Simulation summary

Pb2Sn2AsSb3 [C2/m] | rSCAN | mean density of states in a window of roughly ±0.2 eV centred on E_F: 0.548 states/eV per atom
AuPd3Ta4 [Pm], +1% biaxial strain in the (100) plane | BEEF-vdW | mean density of states in a window of roughly ±0.2 eV centred on E_F: 0.678 states/eV per atom
GaNb2 [I4/mmm], on the lattice of Nb2Sn | GGA-PBEsol | mean density of states in a window of roughly ±0.2 eV centred on E_F: 1.070 states/eV per atom | Fermi velocity averaged over the Fermi surface: 2.521 10⁵ m/s | VRH Poisson's ratio: 0.308 | polycrystalline longitudinal sound velocity: 4.625 km s⁻¹ | v_t (polycrystal): 2.436 km s⁻¹ | Debye temperature derived from elastic moduli: 305.7 K
ZrNbSe4 [P2/m], +3% uniaxial strain along [001], other dimensions held | rev-vdW-DF2 | mean density of states in a window of roughly ±0.2 eV centred on E_F: 0.461 states/eV per atom | E_strained − E_unstrained: 7.155 meV/atom | applied uniaxial stress (σ > 0 for tension): 3.385 GPa
bismuth-IV, -2.25% biaxial strain in the (010) plane, other dimensions held | DFT-LDA | mean density of states in a window of roughly ±0.2 eV centred on E_F: 0.532 states/eV per atom
rock-salt ScSe [Fm-3m], -3% biaxial strain in the (111) plane | WC | mean density of states in a window of roughly ±0.2 eV centred on E_F: 0.563 states/eV per atom | Fermi velocity averaged over the Fermi surface: 6.587 10⁵ m/s | E_strained − E_unstrained: 12.04 meV/atom | avg. in-plane stress (+ = tension): -3.205 GPa
gamma-titanium aluminide [P4/mmm] | SG4 | mean density of states in a window of roughly ±0.2 eV centred on E_F: 0.910 states/eV per atom | Fermi velocity averaged over the Fermi surface: 3.689 10⁵ m/s | isotropic shear modulus μ (Hill approximation): 71.10 GPa | VRH-averaged elastic modulus E: 178.1 GPa | elastic modulus C11: 205.8 GPa | elastic modulus C12: 63.22 GPa [measured: TiAl (γ, P4/mmm): shear modulus = 75.7 GPa (298 K), Young's modulus = 175 GPa]
ZrPt3 [I4/mmm] | r²SCAN | mean density of states in a window of roughly ±0.2 eV centred on E_F: 0.397 states/eV per atom | Fermi velocity averaged over the Fermi surface: 4.639 10⁵ m/s | isotropic shear modulus μ (Hill approximation): 100.0 GPa | VRH-averaged elastic modulus E: 262.9 GPa | elastic modulus C11: 326.3 GPa | elastic modulus C12: 191.3 GPa